{"formula": "HfTi4N5", "sg": "Immm", "case": "(001) surface, 7.6 Å film", "xc": "PBEsol", "average nearest-neighbor distance [angstrom]": 2.016, "height difference between the highest and lowest nuclei in the film [angstrom]": 6.007, "shortest interatomic contact [angstrom]": 1.976}